DFT results

formula	space group	system	functional	remark	result
hexagonal boron nitride	-	Be_{B}-C_{B} complex, at the measured lattice, charge 0, Cs symmetry, local vibrational mode: the only one	hybrid DFT (HSE06)	may lie within the host's longitudinal optical band	wave number within the harmonic approximation 1584 cm-1
β-Si3N4(0001) with 6.0 NH2 and 6.0 NH per nm²	-	band of the N-H stretch of weakly hydrogen-bonded NH bonded to two Si (one mode per cell) at the reacting site after the step N-H* + HfCl4 → N-HfCl3* + HCl, 1.5 nm² cell	DFT (PBEsol)	such values missed their lab check in r2SCAN+rVV10; the product may have lower forms	wave number (harmonic) 3383 cm-1
bare buckled-dimer Si(100)-p(2×2) surface	-	band of the rock of CH3 bonded to N (the highest in wavenumber of 3 such; 3 modes per cell) at the reacting site after the step HfCp(NMe2)3 → Hf(C5H5)(NMe2)2* + NMe2*, cell area 1.2 nm²	rev-vdW-DF2	the product may have lower forms	intensity-weighted mean harmonic frequency 1207 cm-1
amorphous SiO2 slab bearing 4.1 OH per square nanometer of surface	-	band of the Hf-N stretch of N bonded to two C and Hf (mixed with the rock of CH3 bonded to C; the higher in wavenumber of 2 such; one mode per cell) at the reacting site before the step O-H* + O-Hf(NEtMe)3* → (O)2Hf(NEtMe)2* + HNEtMe (earlier: Hf(NEtMe)4 binds at O-H and loses NEtMe as HNEtMe), cell area 1.5 nm²	rev-vdW-DF2	such values missed their lab check in r2SCAN+rVV10; one small patch, and a learned potential made the glass	wave number (harmonic) 569 cm-1
OH-covered monoclinic HfO2(-111) (2.3 terminal OH nm⁻², 2.3 bridging OH nm⁻²)	-	band of the bend of OH bonded to two Hf (the higher in wavenumber of 2 such; one mode per cell) at the reacting site before the step O-MoF5* + H2O → O-MoF4(OH)* + HF (earlier: MoF6 binds at O-H and loses F as HF), cell area 1.3 nm²	rev-vdW-DF2	such values missed their lab check in r2SCAN+rVV10; other bonds also changed, which the equation doesn't show	wave number (harmonic) 761 cm-1
alpha-quartz germanium dioxide	P3121, #152	Al_{Ge}-Si_{Ge} complex, charge -1, C1 symmetry, local vibrational mode: the 11th highest of 11, in a phonon gap	DFT (r2SCAN)	its lab check passed, but had no case like this; may lie within the host's longitudinal optical band	wave number within the harmonic approximation 348 cm-1; wavenumber ν̃ in the harmonic approximation (Si-30 replacing Si-28 on the defect's Si site) 347 cm-1
amorphous Al2O3 slab bearing 7.2 OH per square nanometer of surface	-	band of the Al-O stretch of OH bonded to Al (mixed with the bend of OH bonded to Al; the 2nd highest in wavenumber of 3 such; one mode per cell), cell area 1.1 nm²	rev-vdW-DF2	such values missed their lab check in r2SCAN+rVV10; one small patch, and a learned potential made the glass	wave number (harmonic) 769 cm-1
uncovered (0001) face of ruthenium	-	band of the twist of CH2 bonded to C and three Ru (mixed with the rock of CH3 bonded to C; 2 modes per cell) at the reacting site after the step ZnEt* → Zn* + Et* (earlier: ZnEt2 dissociates at its bond to Et), cell area 1.0 nm²	r²SCAN+rVV10	such values missed their lab check in r2SCAN+rVV10; the product may have lower forms	intensity-weighted mean harmonic frequency 1357 cm-1; ω_harm (D in place of H) 1004 cm-1
hydroxyl-terminated hexagonal La2O3(0001) with a surface OH density of 10.0 nm⁻²	-	band of the bend of OH bonded to three La (mixed with the antisymmetric La-O stretch of O bonded to Hf and three La; skeletal bend at La bonded to eight O; the 4th highest in wavenumber of 4 such; one mode per cell) at the reacting site before the step O-H* + O-HfCl3* → (O)2HfCl2* + HCl (earlier: HfCl4 binds at O-H and loses Cl as HCl), cell area 1.2 nm²	DFT (PBEsol)	such values missed their lab check in r2SCAN+rVV10; one of several forms of this termination; less sure, as it couples to atoms that were held	wave number (harmonic) 409 cm-1
uncovered (110) face of molybdenum	-	band of the antisymmetric Mo-N stretch of NH bonded to two Mo and N (mixed with the skeletal bend at NH bonded to two Mo and N; Mo-N stretch of NH2 bonded to Mo and N; one mode per cell) at the reacting site after the step N2H4 → NHNH2* + H* (N2H4 dissociates at a bond to H), cell area 1.1 nm²	r²SCAN+rVV10	such values missed their lab check in r2SCAN+rVV10; the product may have lower forms	wave number (harmonic) 388 cm-1; ω_harm (D in place of H) 355 cm-1
uncovered (111) face of iridium	-	band of the antisymmetric deformation of CH3 bonded to C (mixed with the bend of CH bonded to two C and Pt; one mode per cell) at the reacting site after the step Pt(MeCp)Me3 → Pt(MeCp)Me2* + Me*, cell area 1.0 nm²	r²SCAN+rVV10	such values missed their lab check in r2SCAN+rVV10; other bonds also changed, which the equation doesn't show; the product may have lower forms	wave number (harmonic) 1429 cm-1
cubic Y2O3	Ia-3	N on O's site next to Si on Y's site, charge +1, C1 symmetry, local vibrational mode: the highest of 5, shared by the defect's Si and N	DFT (r2SCAN)	its lab check passed, but had no case like this	wave number within the harmonic approximation 780 cm-1; wavenumber ν̃ in the harmonic approximation (Si-30 replacing Si-28 on the defect's Si site) 769 cm-1; harmonic wavenumber after ¹⁴N → ¹⁵N isotopic substitution at the defect N atom 778 cm-1
amorphous InGaZnO4 slab bearing 6.9 OH per square nanometer of surface	-	band of the bend of OH bonded to two Zn (mixed with the bend of OH bonded to Ga; the higher in wavenumber of 2 such; one mode per cell) at the reacting site before the step O-SiH2(NEt2)* + H2O → O-SiH2(OH)* + HNEt2 (earlier: SiH2(NEt2)2 binds at O-H and loses NEt2 as HNEt2), cell area 1.2 nm²	DFT (PBEsol)	such values missed their lab check in r2SCAN+rVV10; one small patch, and a learned potential made the glass	wave number (harmonic) 929 cm-1
gallium phosphide	-	N_{P}-H_{i} complex, charge +1, C3v symmetry, local vibrational mode: the 2nd highest of 4, a bend or wag of H across its bond to N, 2-fold degenerate	HSE06 at r²SCAN's lattice	-	harmonic frequency calculated in the 64-atom host supercell with one k-point 878 cm-1
diamond-cubic Ge	Fd-3m	interstitial F next to interstitial F, at the measured lattice, charge 0, C2h symmetry, local vibrational mode: the 3rd highest of 4, shared by the defect's F and F	hybrid DFT (HSE06)	the cell may be too small	harmonic frequency calculated in the 64-atom host supercell with one k-point 345 cm-1
gallium nitride	-	B_{Ga}-Fe_{Ga} complex, charge 0, C1 symmetry, local vibrational mode: the 4th highest of 7, mostly of atoms other than the defect's B, in a phonon gap	DFT (r2SCAN)	its lab check passed, but had no case like this	wave number within the harmonic approximation 523 cm-1
bixbyite indium oxide	-	N_{O}-W_{In} complex, charge +2, C1 symmetry, local vibrational mode: the 2nd highest of 6, mostly of atoms other than the defect's N	PBEsol at r²SCAN's lattice	its lab check passed, but had no case like this	wave number within the harmonic approximation 675 cm-1
zinc-blende silicon carbide	-	B_{Si}-B_{Si} complex, 3C polytype, charge -1, Cs symmetry, local vibrational mode: the 3rd highest of 4, mostly of atoms other than the defect's B and B, in a phonon gap	HSE06 at r²SCAN's lattice	its lab check passed, but had no case like this	wave number within the harmonic approximation 711 cm-1
bare Al(111)	-	band of the bend of CH bonded to two C (mixed with the C-C stretch of CH bonded to two C; bend of CH bonded to two C and Ru; the 3rd highest in wavenumber of 6 such; one mode per cell) at the reacting site after the step RuCp2 → Ru(C5H5)* + C5H5*, 1.1 nm² cell	rev-vdW-DF2	such values missed their lab check in r2SCAN+rVV10; the product may have lower forms	wave number (harmonic) 1048 cm-1
2H-tungsten disulfide	-	C_{S}-N_{S} complex, 2H polytype, at the measured lattice, charge -1, C3v symmetry, local vibrational mode: the 4th highest of 4, shared by the defect's C and N	DFT (r2SCAN)	may lie within the host's longitudinal optical band	wave number within the harmonic approximation 467 cm-1; harmonic wavenumber after ¹⁴N → ¹⁵N isotopic substitution at the defect N atom 462 cm-1; harmonic LVM frequency (defect carbon as ¹³C instead of ¹²C) 463 cm-1
zinc-blende GaAs	F-43m	N on As's site next to a vacancy of As, charge +3, Cs symmetry, local vibrational mode: the 2nd highest of 3	DFT (r2SCAN)	-	wave number within the harmonic approximation 449 cm-1; harmonic frequency calculated in the 64-atom host supercell with one k-point 451 cm-1; harmonic wavenumber after ¹⁴N → ¹⁵N isotopic substitution at the defect N atom 435 cm-1
CuAu-I ordered InGaAs2	P-4m2	Si on Ga's site next to a vacancy of In, In and Ga in alternate (001) planes (the real alloy is mostly random), charge 0, C1 symmetry, local vibrational mode: the 2nd highest of 3	DFT (r2SCAN)	a nearby empty level may soften the modes too much	wave number within the harmonic approximation 341 cm-1; harmonic frequency calculated in the 64-atom host supercell with one k-point 339 cm-1; wavenumber ν̃ in the harmonic approximation (Si-30 replacing Si-28 on the defect's Si site) 331 cm-1
zinc-blende SiGe	F-43m, #216	B_{Si}-O_{i} complex, an ordered alloy, charge -1, C1 but nearly Cs symmetry, local vibrational mode: the 6th highest of 6, mostly of atoms other than the defect's O and B	DFT (r2SCAN)	the structure may be metastable in r2SCAN	wave number within the harmonic approximation 424 cm-1